Calculated properties

* thermal ALD of PtSi on Si-terminated PtSi(011) (axes b < a < c) from Pt(CH3)2(cod), then SiCl4, then H2, doses: 10 Pa for 2 s then 100 Pa for 10 s then 100 Pa for 10 s, with 5 s purges, cod: 1,5-cyclooctadiene: a mean-field microkinetic model on optB88-vdW//rev-vdW-DF2 (worse than guessing on published processes) (remark: this model missed its lab check; growth from the precursor alone may be false; the model has no sink for the precursor's carbon, so any that stays limits growth; some by-products' volatility is assumed; no growth of PtSi, with solid SiC favoured; that may be false, as this functional puts deposition too far uphill) net growth per cycle (GPC) of Pt at 400 °C 0.00 atoms/nm², net growth per cycle (GPC) of Si at 400 °C 0.00 atoms/nm²